At the r2SCAN+rVV10//rev-vdW-DF2 level, CNH_ad → CN_ad + H_ad on Al-terminated γ-TiAl (110) (remark: the same calculation in rev-vdW-DF2 missed its lab check; the slab's lower magnetic state isn't used) shows an ETS − EIS, with the adsorbed reactant as initial state of 1.00 eV.